With B1WC, we obtain for a neutral S vacancy (next to 3 Hf) in HfPtS4 [P-3m1] (24-atom cell) (remark: doubtful: a hybrid seldom loses a moment, so this one has probably kept a false state from its start) a computed widest gap near the Fermi level of 1.087 eV, a net spin moment of the cell of 0.000 μB and a largest spin moment on one atom of 0.000 μB.

With r²SCAN, we obtain for the (001) surface of CuIn4 [P4/nbm] (11.5 Å film) (remark: doubtful) a surface energy of 0.51 J/m².

Calculations on monoclinic Ti2Pt2S3Se5 [Pm, No. 6] with OFR2 yield a density of states within about 0.4 eV of the Fermi level of 0.234 states/eV per atom.

Calculations on a vanadium substitutional on titanium in cubic barium zirconium titanium oxide (Ba2ZrTiO6) [Fm-3m, No. 225] (1 in 4) with r²SCAN yield a lattice constant a of 8.176 Å, a mean distance from the doped site to its 6 nearest neighbours of 1.965 Å and a change in volume per atom of -0.534 %.

Calculations on a neutral silicon antisite on the zinc site (Si_Zn) (site 2 of 3) in tetragonal lanthanum zinc aluminum silicide (La2Zn4Al3Si) [P-4m2, No. 115] (40-atom cell) with M06-SX yield a density of states within about 0.4 eV of the Fermi level of 0.191 states/eV per atom.

With r2SCAN+SOC, we obtain for BaCa2Au2 [I4/mmm] a density of states within about 0.2 eV of the Fermi level of 0.592 states/eV per atom.

With HSE, we obtain for a 2D sheet of In4Se3S (remark: doubtful) an electron affinity of 4.23 eV.

With HSE12, we obtain for orthorhombic Cd2HgSeTe2(010) surface [Cmc21, No. 36] (7.8 Å film) an ionization potential of 5.97 eV.

With r2SCAN+rVV10, we obtain for a (10-10) slab of hexagonal magnesium scandium nitride (MgSc2N) [P63/mmc, No. 194] (11.1 Å film) a work function of 3.21 eV.

With rev-vdW-DF2, we obtain for a 2D sheet of monoclinic MoReS3Se [P2/m, No. 10] (1 layer) (remark: doubtful) a work function of 4.58 eV.

Calculations on a neutral vacant tungsten site (Va_W) (site 1 of 2) in triclinic tantalum tungsten chromium nitride (TaW2CrN4) [P1, No. 1] (32-atom cell, from the pure elements) with GGA-PBEsol yield a defect formation energy of 0.15 eV.

Calculations on a neutral B vacancy in Co8NiB2Si4 [I-42m] (30-atom cell) with HSE yield a density of states within about 0.4 eV of the Fermi level of 0.411 states/eV per atom.

With r²SCAN, we obtain for Cd substituting for Pd in La2Ir3PdAl4 [P-4m2] (1 in 4) a density of states within about 0.4 eV of the Fermi level of 0.639 states/eV per atom.

With GGA-PBEsol, we obtain for neutral nitrogen at an interstitial site (N_i) in tetragonal manganese cobalt germanide (Mn2CoGe) [P4/mmm, No. 123] (32-atom cell) a largest shift of a host atom of 0.065 Å.

Calculations on a silicon substitutional on arsenic (Si_As) (6-fold site) in monoclinic As2SSe2 [C2/m, No. 12] (1 in 12) with mBEEF (remark: doubtful: it includes the strain energy of another functional's geometry) yield a substitution energy of -0.27 eV.

Calculations on cubic Ru4Pd4Sb3As [P-43m, No. 215] with MS-B86bl yield a density of states within about 0.4 eV of the Fermi level of 0.571 states/eV per atom and an energy of mixing from RuPdSb and RuPdAs in the F-43m structure of 6.185 meV/atom.

Calculations on cubic titanium ruthenium tin germanide (Ti4Ru8Sn3Ge) [Pm-3m, No. 221] with r²SCAN yield an energy of formation of -0.67 eV per atom.

With r2SCAN+D3(BJ)-ATM, we obtain for a (010) slab of monoclinic indium aluminum telluride (InAlTe3) [Cc, No. 9] (19.3 Å film) a surface energy of 0.42 J/m².

Calculations on a (10-10) slab of hexagonal strontium platinum silicide (SrPt3Si2) [P63/mmc, No. 194] (10.9 Å film) with SCAN+rVV10 yield a density of states within about 0.2 eV of the Fermi level of 0.502 states/eV per atom.

Calculations on the (100) surface of ScSeS [P-1] (11.2 Å film) with AM05 yield an ionization potential of 4.37 eV.

Calculations on trigonal Na3InCl6(0001) surface (18.5 Å film) with HSE yield a computed smallest direct gap of 5.158 eV.

With HISS, we obtain for a neutral vacant oxygen site (Va_O) (site 1 of 5) in monoclinic calcium vanadium manganese oxide (Ca2VMnO7) [Cm, No. 8] (33-atom cell) a computed widest gap near the Fermi level of 3.580 eV, a computed gap between filled and empty levels of 3.580 eV, a net spin moment of the cell of 8 μB and a largest spin moment on one atom of 2.515 μB.

With r²SCAN, we obtain for tetragonal manganese cobalt aluminum germanide (Mn12Co4Al15Ge) [I4mm, No. 107] a density of states within about 0.4 eV of the Fermi level of 0.463 states/eV per atom, a spin polarisation near the Fermi level of -27.96 % and a largest spin moment on one atom of 2.887 μB.

With PET-OMAD-S (machine-learned potential), we obtain for orthorhombic Hf-Ga-Al compound Hf2Ga2Al(100) surface [Fdd2, No. 43] (11.6 Å film) a surface energy of 1.70 J/m².

Calculations on monoclinic CdZnSSe(010) surface [Pm, No. 6] (10.1 Å film) with vdW-DF-cx yield an ionization potential of 5.80 eV.

Calculations on cubic Mn-Ru-Co-Sn compound MnRuCoSn(110) surface [F-43m, No. 216] (4.3 Å film) with r²SCAN (remark: doubtful) yield a work function of 4.39 eV.

Calculations on the (100) surface of Ni3Cu [Imm2] (4.9 Å film) with r²SCAN yield a work function of 4.35 eV.

Calculations on MgNiO3 [R-3] with GGA-PBEsol yield a hole mass (harmonic mean over directions) of 4.423 m_e, a shear modulus (Hill average) of 90.25 GPa, a Young's modulus (Hill average) of 231.7 GPa, an elastic constant C11 of 317.8 GPa and an elastic constant C12 of 136.5 GPa.

Calculations on tetragonal lanthanum copper rhodium germanide (LaCuRhGe2) [I-4m2, No. 119] with N12 (remark: doubtful: it includes the strain energy of another functional's geometry) yield an energy of formation of -0.75 eV per atom.

Calculations on monoclinic In2PSb [C2, No. 5] with PET-OMat-S+D3(BJ) (machine-learned potential) yield an energy of formation of -0.08 eV per atom.

With mBEEF, we obtain for a neutral vacant tantalum site (Va_Ta) in trigonal TaTi5C4Si2 [P-3m1, No. 164] (48-atom cell, from the pure elements) (remark: doubtful: it includes the strain energy of another functional's geometry) a defect formation energy of 5.52 eV.

Calculations on a (001) slab of cubic niobium germanide (NbGe) [P213, No. 198] (12.7 Å film) with HSE yield a computed band gap of 0.00 eV.